DFT results

Task: estimate the PBEsol at r²SCAN's lattice result for Mg on B's site next to interstitial H in BN (F-43m) (charge 0, nearly C3v symmetry).
Answer: hydrogen–nitrogen bond distance in the defect center 1.012 angstrom and H...N separation between the hydrogen of the defect and the closest acceptor it points towards 1.698 angstrom

Q: What does HSE06 at r²SCAN's lattice give for N on O's site next to interstitial H in rutile SnO2 (P42/mnm) (charge 0, Cs symmetry)?
A: The hydrogen–nitrogen bond distance in the defect center is 1.022 angstrom and the H...O separation between the hydrogen of the defect and the closest acceptor it points towards is 2.161 angstrom.